Formula & Space group & System & Theory & Titanium heat of solution [eV] & Solution energy of Ti at the solubility limit [eV] & Volume change per Ti solute atom [Å^3] \\
\hline
Sc2Zr3N4 & P-3m1 & dilute Ti solute & r2SCAN meta-GGA & -0.08 & 0.20 & -5.3 \\
NbRe & Cmmm, orthorhombic & single titanium impurity atom & r2SCAN meta-GGA & -0.90 & 0.94 & -2.2 \\
β-Nb$_2$C & P$\bar{3}$1m, trigonal & single titanium impurity atom & r2SCAN meta-GGA & -0.31 & 0.29 & -1.4 \\